First-principles data

PBE+D3 gives a neutral Te vacancy in HgTe in P3221 (under +2.25% of biaxial strain in the (0001) plane, 24-atom cell, Te-rich) (remark: doubtful: it includes the strain energy of another functional's geometry) an E_form of 2.38 eV.
PBEsol gives the zinc blende SnGe(110) surface (slab thickness 10.8 Å, H-passivated) a computed band gap of 0.47 eV.
PW91 gives the TiCrH(110) surface in Amm2, No. 38 (8.7 Å thin film) (remark: doubtful) an average DOS within approximately ±0.2 eV of the Fermi level of 0.855 states/eV per atom.
PBE+D3 predicts that Sn incorporated on the Sb sublattice (site 4 of 6) in Sb2STe2 in P1, No. 1 (substituted fraction x = 1/12) (remark: doubtful) has a substitution energy E_sub of -0.31 eV.